First-principles data

With r2SCAN on HSE06 geometries, we obtain for an O–N defect pair (O<sub>N</sub>–N<sub>B</sub>) in h-BN (#194) (at the measured lattice, charge 0, spin 1/2, about Cs symmetry, nucleus: B with 1 O at 1.37 Å and 2 N at 1.43 to 1.45 Å, 2.9 Å from the atom with the most spin, mean of 2 alike) a ¹¹B quadrupolar coupling constant C<sub>Q</sub> of 3.69 MHz and an atomic spin population (Voronoi partitioning) of 0.003 electrons.